formula; symmetry; method; remark; DFT-r2SCAN reaction barrier for O₂ dissociation starting from the free molecule and clean surface [eV]; r²SCAN transition state energy for dissociative chemisorption of O₂ [eV]; r2SCAN final-state (FS) energy of O₂ split into neighbouring adsorbates [eV]
Co₃Ni₃Pt₈ (001); #12; r2SCAN meta-GGA; on (001), next to Pt; 0.89; 0.89; 0.74